The reaction Mo(cht)(CO)3 → C10H7MoO3* + H* (by C-H scission, on the surface's metal atoms; Mo(cht)(CO)3 = tricarbonyl(cycloheptatriene)molybdenum) at a full inhibitor layer of pyridine (bound by pyridine → C5H4N* + ½ H2; 4.5 per nm²) on bare TiN(100) (1.78 nm² cell, gas at 10 Pa) was studied in transition-state theory on optB88-vdW//r2SCAN+rVV10 (remark: not checked against measurements; a higher saddle may lie on the way; other bonds change too; with estimated vibrations), where its log10 of the reverse rate constant in s⁻¹ (250 °C) equals -3.5.